{"formula": "bare Mo(110) versus dried amorphous SiO2, with strained, exposed Si and 1.4 free OH per nm²", "case": "initial uptake of MoCl5 after the inhibitor (dimethylamino)trimethylsilane (100 Pa; a full layer wherever it stays), precursor at 10 Pa", "xc": "transition-state theory on r2SCAN+rVV10 (no better than guessing on published processes)", "remark": "this method missed its lab check on sticking probabilities; first steps on ideal surfaces, not a film's selectivity; one patch of a glass that a learned potential made; the slab has a lower form; this approach missed its lab check on selectivity; uptake on Mo(110) may be too high", "log10 of the uptake rate on Mo(110) over that on dried SiO2 (250 °C)": 7.0}